non-crystalline InGaZnO<sub>4</sub> formed by cooling at 270 kelvin per picosecond, 24 Zn atoms, quenched structure 1, no defects / r²SCAN (remark: not checked against measurements; a learned potential made the glass) / mean Zn 1s core-level binding-energy shift in the initial-state approximation for the 21 sites bonded to 4 O, with respect to the mean of all Zn sites: -0.05 eV